Within SevenNet-l3i5+D3(BJ) (machine-learned potential), dry ice (CO2) (at a pressure of 1 GPa) is found to have a lowest zone-center optical phonon frequency (negative if imaginary) of 65.88 cm-1.

Within EAM (force field), CuFe2Zr3 in #65 is found to have a lowest zone-center optical phonon frequency (negative if imaginary) of 68.65 cm-1.

Within SevenNet-l3i5+D3(BJ) (machine-learned potential), C26H8I2F14N2O4 in P-1 is found to have a lowest zone-center optical phonon frequency (negative if imaginary) of 29.43 cm-1.

Within PET-MAD-S 1.6 (machine-learned potential), SnAlPt2Ca in #129 is found to have a lowest zone-center optical phonon frequency (negative if imaginary) of 34.30 cm-1.